According to SevenNet-l3i5 (machine-learned potential), a (11-20) slab of Au2Sr (P6/mmm, No. 191) (9.6 Å film) has an E_surf of 0.6 J m⁻².